1. BN [P-6m2], two-dimensional structure, 1L nanosheet: PW91 mean electron mass 0.94 electron masses
2. W3MoS4Te4 [Pm]: r2SCAN+D3(BJ) mean electron mass 0.54 electron masses
3. ZnCdHfSnO6 [R3]: AM05 mean electron mass 0.28 electron masses
4. Na3BSeS2 [C2/c]: r2SCAN+D3(BJ) mean electron mass 1.36 electron masses
5. Sn4Si3GeO16 [Immm]: r2SCAN+rVV10 mean electron mass 0.28 electron masses
6. Zr2SnGeO8 [I-42m]: PBEsol mean electron mass 0.43 electron masses
7. Hf2ZrS2Se4 [Cm], sheet, 2 layers: PBE+D3(BJ) (remark: doubtful) mean electron mass 0.34 electron masses
8. InGaAl2O6 [Cm]: PBEsol mean electron mass 0.29 electron masses
9. Hf4TiS10 [C2/m], sheet, 1 layer: LDA mean electron mass 0.53 electron masses
10. MgCdSeS [Cm]: LDA mean electron mass 0.14 electron masses
11. alpha-GeS, two-dimensional structure, N = 2 layers: GLLB-SC (remark: doubtful) mean electron mass 0.30 electron masses
12. K4SeS4 [P-43m]: PBE mean electron mass 1.47 electron masses
13. Li4Si2PN3 [Amm2]: vdW-DF-cx mean electron mass 0.35 electron masses
14. MgCd2ZnTe2Se2 [P1]: PBEsol mean electron mass 0.10 electron masses
15. In2AlP3 [P1]: PBE+D4 mean electron mass 0.11 electron masses
16. 3R-MoS2 [R3m], two-dimensional structure, N = 2 layers: non-SCC DFTB+LJ (tight binding) mean electron mass 0.60 electron masses
17. BaPbSSe [R3m]: WC mean electron mass 0.24 electron masses
18. GeSn5N8 [Pm]: PBEsol (remark: doubtful: the gap is so narrow that the bands may be inverted) mean electron mass 0.12 electron masses
19. SnGeSe4, two-dimensional structure: PW91 (remark: doubtful: the gap is so narrow that the bands may be inverted) mean electron mass 0.36 electron masses
20. Sc3In4GaBAl3N12 [P3]: r2SCAN+D3(BJ)-ATM mean electron mass 0.22 electron masses
21. SiGe3N4O2 [P1]: PBEsol mean electron mass 0.38 electron masses
22. 2H-WSSe [P63mc], two-dimensional structure, N = 3 layers: r2SCAN+rVV10 mean electron mass 0.59 electron masses
23. monoclinic InSe [C2/m], sheet, 1 layer: LDA mean electron mass 0.31 electron masses
24. Ge2Bi2Se5 [P-3m1]: r2SCAN+rVV10 mean electron mass 0.17 electron masses
25. Sr4SeS3 [Pm-3m]: LDA mean electron mass 0.37 electron masses
26. MoW2O9 [Cmmm]: PBEsol+U (remark: doubtful) mean electron mass 0.25 electron masses
27. Mg2CdZnO4 [Cm]: WC mean electron mass 0.21 electron masses
28. Ga4Se3S [Cm]: rVV10 mean electron mass 0.10 electron masses
29. Na2GeS3 [Cmc21]: PBE mean electron mass 0.47 electron masses
30. Ge5SSeTe3 [Cm]: PBE mean electron mass 0.19 electron masses
31. PbZnSe2 [R3m]: MS2 mean electron mass 0.15 electron masses
32. 1T-HfS2 [P-3m1], two-dimensional structure, N = 3 layers: PBE mean electron mass 0.46 electron masses